Relaxed structures from a DFT study of the aqueous cleavage of the Si-O bond of Si(OH)3-OSi(OSiH3)3 (a cluster model of SiO2) by HF2⁻; 3 further explicit waters

They can include metastable forms and fragments. Learned potentials proposed many of the starting structures.

The reactants' complex (2 F, 19 H, 10 O and 5 Si atoms, charge -1, singlet), relaxed in B3LYP-D4 in a continuum of water:
36
pbc="F F F"
O -3.298 -1.153 -0.048
Si -1.98 -0.685 0.803
O -1.853 -1.611 2.131
O -2.101 0.905 1.108
O -0.705 -0.989 -0.182
Si 0.182 -0.415 -1.404
O -0.501 -0.792 -2.82
Si -1.787 -1.503 -3.575
O 0.325 1.205 -1.295
Si -0.539 2.57 -1.684
O 1.66 -1.059 -1.282
Si 3.195 -1.007 -1.902
F 0.255 -1.371 3.618
F 0.073 0.622 4.778
O -0.263 2.173 2.524
O 2.169 -1.067 1.777
O 2.031 1.6 1.107
H -4.177 -0.995 0.325
H -1.049 -1.53 2.714
H -1.403 1.375 1.656
H -1.4 -1.737 -4.984
H -2.957 -0.597 -3.514
H -2.109 -2.788 -2.913
H 0.093 3.207 -2.862
H -0.49 3.485 -0.525
H -1.936 2.199 -2.001
H 3.579 0.4 -2.158
H 3.237 -1.779 -3.165
H 4.097 -1.615 -0.9
H 1.845 -1.47 0.956
H -0.156 1.704 3.377
H 0.587 2.016 2.043
H 1.456 -1.221 2.442
H 0.16 -0.292 4.271
H 1.63 1.567 0.221
H 2.131 0.649 1.363

The products' complex (2 F, 19 H, 10 O and 5 Si atoms, charge -1, singlet), relaxed in B3LYP-D4 in a continuum of water:
36
pbc="F F F"
O -0.054 1.808 -2.297
Si 1.221 0.935 -2.806
O 0.851 -0.087 -4.011
O 2.022 0.227 -1.588
O -1.193 0.51 -0.258
Si -0.545 0.792 1.206
O 0.26 2.189 1.155
Si 1.082 3.48 0.558
O -1.711 0.907 2.327
Si -2.426 0.295 3.679
O 0.454 -0.422 1.633
Si 1.972 -0.779 2.183
F 2.237 2.005 -3.45
F -1.369 -1.859 -1.071
O -1.363 -1.515 -3.669
O -1.603 -2.732 1.457
O 1.244 -2.245 -1.035
H -0.57 1.402 -1.553
H 0.008 -0.62 -3.925
H 1.778 -0.719 -1.366
H 1.583 4.264 1.711
H 0.175 4.321 -0.255
H 2.226 3.026 -0.264
H -3.719 -0.326 3.309
H -2.662 1.409 4.626
H -1.543 -0.718 4.304
H 2.156 -0.188 3.531
H 2.995 -0.232 1.264
H 2.082 -2.251 2.262
H -1.302 -0.445 -0.586
H -1.428 -1.659 -2.687
H -2.158 -1.014 -3.907
H -0.844 -2.259 1.833
H -1.575 -2.485 0.503
H 0.255 -2.167 -1.054
H 1.465 -2.847 -1.761

An intermediate (2 F, 19 H, 10 O and 5 Si atoms, charge -1, singlet), relaxed in B3LYP-D4 in a continuum of water:
36
pbc="F F F"
O -0.746 -0.611 -2.432
Si 0.861 -0.869 -1.976
O 1.894 0.443 -1.793
O 1.379 -2.439 -1.698
O 0.402 -0.725 -0.286
Si 0.599 0.493 0.748
O 2.144 0.664 1.224
Si 3.704 0.429 0.75
O -0.289 0.179 2.071
Si -1.446 0.72 3.104
O 0.054 1.912 0.139
Si 0.558 3.14 -0.846
F 1.309 -1 -3.662
F -0.557 -3.426 2.766
O -2.54 0.79 -0.952
O -1.268 -2.651 0.591
O -3.507 -1.13 0.715
H -0.882 -0.599 -3.39
H 2.363 0.707 -2.596
H 1.698 -2.876 -2.5
H 3.873 -0.889 0.097
H 4.524 0.46 1.986
H 4.16 1.512 -0.148
H -2.117 -0.453 3.707
H -0.815 1.531 4.174
H -2.434 1.554 2.38
H -0.121 4.369 -0.369
H 2.023 3.326 -0.756
H 0.151 2.882 -2.245
H -0.858 -3.082 1.853
H -1.98 1.405 -0.45
H -1.897 0.284 -1.513
H -0.623 -1.974 0.254
H -2.128 -2.158 0.66
H -3.208 -0.4 0.112
H -4.282 -1.517 0.281

An intermediate (2 F, 19 H, 10 O and 5 Si atoms, charge -1, singlet), relaxed in B3LYP-D4 in a continuum of water:
36
pbc="F F F"
O 0.969 2.61 1.027
Si 1.387 1.139 1.637
O 0.251 0.238 2.46
O 2.789 0.413 1.168
O 0.477 0.305 0.042
Si -0.856 -0.663 0.047
O -2.121 0.086 0.719
Si -2.733 0.721 2.115
O -0.538 -2.077 0.77
Si 0.174 -2.816 2.062
O -1.237 -0.954 -1.499
Si -0.836 -1.744 -2.889
F 2.083 1.798 3.016
F 1.538 0.536 -2.105
O 3.008 -1.352 -0.988
O -0.969 3.077 -0.865
O -0.071 2.2 -3.295
H 0.301 2.662 0.302
H 0.29 0.312 3.423
H 2.788 -0.239 0.433
H -2.128 2.04 2.402
H -4.186 0.899 1.882
H -2.538 -0.203 3.254
H -0.533 -2.486 3.32
H 0.06 -4.274 1.816
H 1.605 -2.454 2.159
H 0.464 -2.438 -2.734
H -0.766 -0.763 -3.996
H -1.894 -2.739 -3.181
H -0.718 1.681 -3.796
H 2.498 -0.73 -1.562
H 2.433 -2.127 -0.896
H 0.564 1.53 -2.923
H -1.783 2.596 -0.655
H -0.713 2.758 -1.768
H 0.941 0.457 -0.902

An intermediate (2 F, 19 H, 10 O and 5 Si atoms, charge -1, singlet), relaxed in B3LYP-D4 in a continuum of water:
36
pbc="F F F"
O 2.657 0.868 -1.189
Si 2.089 0.327 0.277
O 2.623 -1.356 -0.268
O 3.051 0.112 1.614
O 0.52 -0.223 0.379
Si -0.936 0.459 0.309
O -1.321 1.229 1.68
Si -0.688 1.955 3.022
O -1.022 1.497 -0.948
Si -0.779 3.094 -1.315
O -2.006 -0.736 0.038
Si -3.609 -0.957 -0.322
F 1.621 1.917 0.758
F 1.368 -2.111 -2.226
O -0.379 -3.199 -0.56
O 1.662 -3.301 1.275
O -0.293 -0.327 -3.271
H 2.527 1.816 -1.337
H 2.38 -2.066 0.396
H 3.018 0.847 2.242
H 0.472 1.183 3.522
H -0.282 3.343 2.708
H -1.756 1.972 4.048
H -0.938 3.921 -0.098
H -1.79 3.474 -2.327
H 0.58 3.265 -1.877
H -3.989 -0.081 -1.455
H -4.431 -0.628 0.865
H -3.781 -2.379 -0.688
H 2.137 -1.658 -1.143
H -0.942 -2.447 -0.305
H 0.233 -2.82 -1.244
H 1.366 -2.983 2.141
H 0.843 -3.334 0.715
H -0.541 0.289 -2.563
H 0.339 -0.964 -2.853
